Computed values

Q: What does r2SCAN give for B2 Ca1 Co1 Rh2 (space group Cmmm)?
A: The volume is 12.2 Å³/atom.

Task: estimate the HSE06 result for Na1 Rb1 Se1 (space group P6₃/mmc).
Answer: calculated band gap 2.78 eV

Task: estimate the r2SCAN result for BaPt3CuAu (space group P-6m2).
Answer: magnetic moment 0.00 μB/atom

Task: estimate the r2SCAN result for B2 Co3 Li1 (space group P6/mmm).
Answer: volume 10.0 Å³/atom